Computed values

| Compound | Case | Method | Remark | Effective coordination number of Al | Mean bond length of Al [Å] | Effective coordination number of Zr | Mean bond length of Zr [Å] | Effective coordination number of O | Mean bond length of O [Å] |
|---|---|---|---|---|---|---|---|---|---|
| polar orthorhombic ZrO2 (space group 29) with cation-site Al at 12.5% and compensating O vacancies on 3.12% of the O sublattice | clamped to the polar phase's (001) plane at 0% biaxial strain, in its own lowest orientation, one quasi-random Zr28Al4O62 cell | r2SCAN+rVV10 | the best-oriented polar phase is strongly distorted | 5.1 | 1.890 | 6.3 | 2.126 | 3.1 | 2.088 |